Hf2ZrTiO8 (I-4) by r²SCAN+SOC (remark: doubtful: the cell and its end members may not have kept one structure) → energy of mixing from HfZrO4 and HfTiO4 in the I41/a structure 2.163 meV/atom